P42/nmc tetragonal Hf₀.₅Zr₀.₅O₂, La on 6.25% of cation sites, compensating O vacancies on 1.56% of O sites (zero stress, one Hf₁₅Zr₁₅La₂O₆₃ special quasirandom structure (SQS)) was studied in DFT-HSE06 (remark: not checked against measurements; the tetragonal cell is distorted, and is tetragonal only on average), where its ε_∞ (mean) equals 4.53.
Within DFT-r2SCAN, Ta impurity at the (101̄2) symmetric tilt boundary with [12̄10] tilt axis in hexagonal close-packed Ru (most open Ru substitutional site, solute coverage 1/0.69 nm⁻²) (remark: this method missed its lab check) is found to have an E_seg relative to a substitutional site in bulk Ru (negative if bound) of -0.51 eV.